Simulation summary

ordered Mg₀.₂₅Zn₀.₇₅S₀.₇₅Te₀.₂₅ in P3m1 by r2SCAN meta-GGA (remark: without LO-TO splitting) → highest phonon wavenumber at q = 0 (without LO–TO splitting) 397 cm-1
GaLa₃Mg₂ in Cmmm by optB88-vdW → cell volume per atom 29.3 Å^3/atom